A Ga atom (with a share of the trapped electrons; neighbours O at 1.88, 1.92 and 1.98 Å; nearest metal In at 2.69 Å; 1.51 Å from the defect) at an O vacancy (charge 0; the missing O was bonded to 1 In, 1 Ga and 1 Zn; nearest metals Ga at 1.5 Å, In at 1.9 Å, Zn at 2.5 Å, Ga at 3.4 Å and Zn at 3.5 Å) in a-In–Ga–Zn–O with cation ratio In:Ga:Zn = 2:1:1 was studied in r²SCAN (remark: such values missed their lab check; a learned potential made the glass), where its ⁷¹Ga NMR quadrupolar coupling parameter C_Q equals -20.6 MHz and its η_Q equals 0.88.

A Ga atom (bonded to 5 O; 2.40 Å from the defect) at an O vacancy (charge +2; the missing O was bonded to 2 In and 1 Ga; nearest metals Ga at 2.4 Å, In at 2.6 Å, Ga at 3.2 Å, In at 3.3 Å and Zn at 3.4 Å) in a-In–Ga–Zn–O with cation ratio In:Ga:Zn = 3:1:2 was studied in r²SCAN (remark: such values missed their lab check; a learned potential made the glass), where its ⁷¹Ga NMR quadrupolar coupling parameter C_Q equals -14.5 MHz and its η_Q equals 0.80.

Within r²SCAN, a Ga atom (bonded to 4 O; 3.04 Å from the defect) at interstitial H (charge -1; as H on metal; nearest metals Zn at 1.7 Å, In at 1.9 Å, Zn at 2.6 Å, Ga at 2.8 Å and Ga at 3.0 Å) in a-InGaZnO4 obtained at a quenching rate of 270 K ps⁻¹ (remark: such values missed their lab check; a learned potential made the glass; usually not the lowest form at this charge) is found to have a ⁷¹Ga NMR quadrupolar coupling parameter C_Q of 13.3 MHz and a η_Q of 0.20.

A Ga atom (bonded to 4 O; 3.76 Å from the defect) at interstitial H (charge -1; as H on metal; nearest metals Zn at 1.7 Å, Zn at 1.9 Å, Ga at 2.4 Å, Ga at 3.2 Å and Zn at 3.3 Å) in amorphous gallium-zinc oxide (1:1 Ga:Zn) was studied in LAK on r2SCAN geometries (remark: such values missed their lab check; a learned potential made the glass; usually not the lowest form at this charge; the sign means little, as η is near 1), where its ⁷¹Ga NMR quadrupolar coupling parameter C_Q equals 13.4 MHz.

A Ga atom (with a share of the trapped electrons; neighbours O at 1.85 and 1.92 Å; H at 1.63 Å; nearest metal Ga at 2.48 Å; 1.35 Å from the defect) at an O vacancy holding one H (charge -1; as H on metal; the missing O was bonded to 3 Ga; nearest metals Ga at 1.3 Å, Ga at 2.0 Å, Ga at 2.4 Å, Ga at 3.0 Å and Ga at 3.5 Å) in amorphous gallium-zinc oxide (5:1 Ga:Zn) was studied in LAK on r2SCAN geometries (remark: such values missed their lab check; a learned potential made the glass; metals trap two of the electrons, and in HSE06 such forms are almost never as stable as charge +1; the sign means little, as η is near 1), where its ⁷¹Ga NMR quadrupolar coupling parameter C_Q equals 17.6 MHz and its η_Q equals 0.94.

Within r²SCAN, a Ga atom (bonded to 4 O; 2.94 Å from the defect) at interstitial H (charge -1; as H on metal; nearest metals In at 1.8 Å, Ga at 2.7 Å, In at 2.8 Å, Ga at 2.9 Å and Ga at 3.1 Å) in amorphous In-Ga oxide (In:Ga = 1:1) (remark: such values missed their lab check; a learned potential made the glass; usually not the lowest form at this charge) is found to have a ⁷¹Ga NMR quadrupolar coupling parameter C_Q of 25.1 MHz and a η_Q of 0.55.

A Ga atom (bonded to 4 O; 3.94 Å from the defect) at an O vacancy holding two H (charge 0; as two H on metals; the missing O was bonded to 1 Ga and 3 Zn; nearest metals Ga at 1.9 Å, Zn at 2.0 Å, Zn at 2.0 Å, Zn at 2.3 Å and Ga at 3.4 Å) in a-In–Ga–Zn–O with cation ratio In:Ga:Zn = 1:3:6 was studied in HSE06 on r2SCAN geometries (remark: such values missed their lab check; a learned potential made the glass), where its ⁷¹Ga NMR quadrupolar coupling parameter C_Q equals 18.2 MHz.

A Ga atom (bonded to 5 O; 3.36 Å from the defect) at interstitial H (charge -1; as H on metal; nearest metals Ga at 1.5 Å, Ga at 2.7 Å, Ga at 2.9 Å, Ga at 3.1 Å and Ga at 3.4 Å) in amorphous Ga2O3 was studied in HSE06 on r2SCAN geometries (remark: such values missed their lab check; a learned potential made the glass; usually not the lowest form at this charge), where its ⁷¹Ga NMR quadrupolar coupling parameter C_Q equals -11.1 MHz.

A Ga atom (bonded to 5 O at 1.83 to 2.08 Å) in a-In–Ga–Zn–O with cation ratio In:Ga:Zn = 1:2:1 (pristine, quenched model 1) was studied in LAK on r2SCAN geometries (remark: such values missed their lab check; a learned potential made the glass), where its ⁷¹Ga NMR quadrupolar coupling parameter C_Q equals -17.9 MHz.

Within r²SCAN, a Ga atom (bonded to 4 O; 3.96 Å from the defect) at interstitial H (charge +1; as a hydroxyl; nearest metals Zn at 2.5 Å, Zn at 2.7 Å, Zn at 2.8 Å, In at 2.9 Å and Ga at 3.6 Å) in amorphous In-Ga-Zn oxide (In:Ga:Zn = 4:2:3) (remark: such values missed their lab check; a learned potential made the glass) is found to have a ⁷¹Ga NMR quadrupolar coupling parameter C_Q of -19.6 MHz and a η_Q of 0.17.

Within r²SCAN, a Ga atom (bonded to 4 O at 1.82 to 1.86 Å) (the higher in coupling of 2 such) in a-In–Ga–Zn–O with cation ratio In:Ga:Zn = 1:3:2 (pristine, quenched model 4) (remark: such values missed their lab check; a learned potential made the glass) is found to have a ⁷¹Ga NMR quadrupolar coupling parameter C_Q of 13.5 MHz and a η_Q of 0.48.

A Ga atom (bonded to 4 O; 3.39 Å from the defect) at an O vacancy (charge +2; the missing O was bonded to 1 In, 1 Ga and 1 Zn; nearest metals Zn at 2.3 Å, Ga at 2.7 Å, In at 3.0 Å, In at 3.1 Å and Ga at 3.4 Å) in amorphous In-Ga-Zn oxide (In:Ga:Zn = 2:1:2) was studied in LAK on r2SCAN geometries (remark: such values missed their lab check; a learned potential made the glass), where its ⁷¹Ga NMR quadrupolar coupling parameter C_Q equals 18.4 MHz.

Within HSE06 on r2SCAN geometries, a Ga atom (bonded to 4 O; 3.11 Å from the defect) at an O vacancy holding one H (charge +1; as H on metal; the missing O was bonded to 3 Ga; nearest metals Ga at 1.9 Å, Ga at 2.1 Å, Ga at 2.3 Å, In at 3.0 Å and Ga at 3.4 Å) in amorphous In-Ga oxide (In:Ga = 1:5) (remark: such values missed their lab check; a learned potential made the glass) is found to have a ⁷¹Ga NMR quadrupolar coupling parameter C_Q of 12.6 MHz.

A Ga atom (bonded to 4 O and 1 H; to 4 O without the defect; 1.70 Å from the defect) at interstitial H (charge -1; as H on metal; nearest metals Zn at 1.7 Å, Ga at 1.7 Å, Zn at 2.9 Å, Zn at 3.0 Å and In at 3.3 Å) in amorphous In-Ga-Zn oxide (In:Ga:Zn = 1:1:2) was studied in HSE06 on r2SCAN geometries (remark: such values missed their lab check; a learned potential made the glass; usually not the lowest form at this charge; includes a lasting rearrangement of the glass), where its ⁷¹Ga NMR quadrupolar coupling parameter C_Q equals 12.2 MHz.

A Ga atom (bonded to 4 O; 3.68 Å from the defect) at interstitial H (charge +1; as a hydroxyl; nearest metals Zn at 2.3 Å, In at 2.5 Å, Zn at 2.6 Å, In at 2.6 Å and In at 2.8 Å) in a-In–Ga–Zn–O with cation ratio In:Ga:Zn = 2:2:1 was studied in HSE06 on r2SCAN geometries (remark: such values missed their lab check; a learned potential made the glass), where its ⁷¹Ga NMR quadrupolar coupling parameter C_Q equals -12.6 MHz.

Within LAK on r2SCAN geometries, a Ga atom (bonded to 4 O; 3.92 Å from the defect) at an O vacancy (charge 0; the missing O was bonded to 4 Zn; nearest metals Zn at 1.5 Å, Zn at 1.8 Å, Zn at 1.9 Å, Zn at 2.8 Å and Zn at 3.3 Å) in a-In–Ga–Zn–O with cation ratio In:Ga:Zn = 1:1:4 (remark: such values missed their lab check; a learned potential made the glass) is found to have a ⁷¹Ga NMR quadrupolar coupling parameter C_Q of -13.1 MHz.

A Ga atom (bonded to 5 O at 1.82 to 2.29 Å) in amorphous indium-gallium oxide (1:2 In:Ga) (pristine, quenched model 1) was studied in HSE06 on r2SCAN geometries (remark: such values missed their lab check; a learned potential made the glass), where its ⁷¹Ga NMR quadrupolar coupling parameter C_Q equals 14.8 MHz.

Within r²SCAN, a Ga atom (bonded to 5 O; 3.91 Å from the defect) at an O vacancy holding two H (charge 0; as two H on metals; the missing O was bonded to 3 In and 1 Ga; nearest metals In at 2.2 Å, In at 2.2 Å, In at 2.2 Å, Ga at 2.3 Å and In at 3.1 Å) in amorphous In-Ga-Zn oxide (In:Ga:Zn = 4:1:1) (remark: such values missed their lab check; a learned potential made the glass) is found to have a ⁷¹Ga NMR quadrupolar coupling parameter C_Q of 6.7 MHz and a η_Q of 0.39.

Within r²SCAN, a Ga atom (bonded to 4 O; 3.84 Å from the defect) at an O vacancy (charge +2; the missing O was bonded to 4 In; nearest metals In at 2.4 Å, In at 2.6 Å, In at 2.6 Å, In at 2.7 Å and Ga at 3.8 Å) in a-In–Ga–Zn–O with cation ratio In:Ga:Zn = 3:2:1 (remark: such values missed their lab check; a learned potential made the glass) is found to have a ⁷¹Ga NMR quadrupolar coupling parameter C_Q of -13.6 MHz and a η_Q of 0.52.